With r2SCAN+rVV10, we obtain for La2HfTe4S (space group Pbam, no. 55) a density of 7.06 g/cm³, an energy above competing phases of 39 meV/atom, a cohesive energy of 5.19 eV/atom and a states at Fermi level of 0.04 per eV per atom.
Calculations on Co2Cr3O12 (space group P213, no. 198) with r²SCAN yield a density of 3.26 g/cm³, an energy above competing phases of 19 meV/atom and a cohesive energy of 4.74 eV/atom.
Calculations on Mg4As2O (space group I4/mmm) with r2SCAN+rVV10 yield a net moment of 0.00 μB/atom.
Calculations on CaPbMgWO6 (space group P21) with r2SCAN+rVV10 yield a net moment of 0.00 μB/atom.
With r2SCAN+rVV10, we obtain for Na2GeSe3 (space group Cmc21, no. 36) an electrons' least distance to the next band, among the states near their edge of 0.08 eV, an electron mass in the lightest direction of 0.67 mₑ, an electron mass in the heaviest direction of 0.91 mₑ, a distance from the electrons' edge to the other spin's of 0.00 eV, an electrons' distance to the next band at their edge of 0.38 eV and a holes' least distance to the next band, among the states near their edge of 0.00 eV.
Calculations on Pd15Se2 (space group Pmma, no. 51) with r²SCAN yield an elongation of the equilibrium shape of 1.01, a flatness of the equilibrium shape of 2.47, a share of the equilibrium shape on its main form of face of 51 %, a mean surface energy of the equilibrium shape of 0.88 J/m², a formation energy of a 5 nm particle of 0.059 eV per atom and a sphericity of the equilibrium shape of 0.81.
With r²SCAN, we obtain for ScCoRuSi (space group F-43m, no. 216) a mean energy of a set of vacancies of 1.29 eV.
With r²SCAN, we obtain for VAl4 (space group Cm, no. 8) a shear modulus of 61 GPa and a Young's modulus of 153 GPa.
With HSE, we obtain for Cu16Se3S5 (space group P2, no. 3) a theoretical band gap of 1.51 eV.
With r²SCAN, we obtain for the (031) face of Co2MoN3 (space group Imm2, no. 44) (remark: on the N side of (031), O next to Co, H to N) an energy of H2O's fragments side by side in r2SCAN of 0.18 eV.
With r²SCAN, we obtain for RaScO3 (space group Pm-3m, no. 221) an energy of formation of -2.98 eV/atom.
With r²SCAN, we obtain for BaLaThSc2SiSbS (space group P4/nmm) (remark: the magnetic order is undecided) a net moment of 0.28 μB/atom.